First-principles data

r2SCAN meta-GGA run on PuAsS [P4/nmm] finished: density = 9.09 g/cm³, energy above competing phases = -91 meV/atom, cohesive energy = 4.65 eV/atom, states at Fermi level = 0.17 per eV per atom